Simulation summary

Within ωB97M-V//ωB97X-D3(BJ), the gas-phase dissociation Zn(iBu)⁻ → Zn + iBu⁻ (remark: not checked against measurements) is found to have an energy of dissociation at 0 K of 1.23 eV.

an O vacancy in a stack of amorphous HfO2 between W(110) electrodes with 6.2 more O per nm² (1.4 Å from the electrode's outer plane at interface 2, at a site bonded to 1 Hf + 3 W, 8.8×10¹³ per cm²) was studied in HSE06 (remark: one site in one model), where its Bader electron transfer from the defect to the electrode equals 1.13.

Within a collision-limit estimate on ωB97M(2)//PBE0-D3(BJ), the gas-phase reaction GaMe(OH)2 → Ga(OH)2 + Me (remark: not checked against measurements) is found to have a log10 of the upper-bound first-order rate constant (s⁻¹) in the high-pressure limit at 200 °C of -17.8, a log10 of the upper-bound first-order rate constant (s⁻¹) in the high-pressure limit at 300 °C of -11.6 and a log10 of the upper-bound first-order rate constant (s⁻¹) in the high-pressure limit at 400 °C of -7.2.

the dissociation of gaseous MoCl(CO)3 into MoCl(CO)2 and CO was studied in ωB97M-V//ωB97X-D3(BJ) (remark: not checked against measurements; a ground state's spin is unsure), where its bond dissociation energy (BDE) at 0 K equals 1.68 eV.

the gas-phase reaction [BMe2(SMe)]2 → 2 BMe2(SMe) was studied in CCSD(T)//PBE0-D3(BJ) (remark: not checked against measurements), where its dissociation enthalpy (T = 298 K) equals 39.7 kJ mol⁻¹.

Si at the Σ11 (113)[1-10] symmetric tilt grain boundary in fcc Rh (substituting for Rh, 2.78 solute atoms per nm²) was studied in LAK + Landauer transport (remark: the same calculation in r2SCAN missed its lab check on pure metals' clean boundaries; may not be converged), where its change in specific resistance relative to the clean grain boundary equals 0.137 fΩ m², its specific resistance equals 0.323 fΩ m², its average probability of electron reflection equals 43.5 % and its area-normalized Landauer conductance equals 1.349 ×10¹⁵ S/m².

Within optB88-vdW//rev-vdW-DF2, the reaction CH3C(C)O* → CH3CC* + O* on Ru/Si-terminated CsCl-type RuSi(110) (remark: the same calculation in rev-vdW-DF2 missed its lab check; the barrier may be far too high, as the path may not begin at the reactant's lowest pose) is found to have a forward barrier Ea,fwd, referenced to the adsorbed reactant of 0.88 eV.

Within ωB97M-V//ωB97X-D3(BJ), the gas-phase dissociative ionization e⁻ + ZrCl3(NEtMe) → ZrCl2(NEtMe) + Cl⁺ + 2 e⁻ (remark: not checked against measurements) is found to have a thermodynamic threshold (T = 0 K) of 18.01 eV.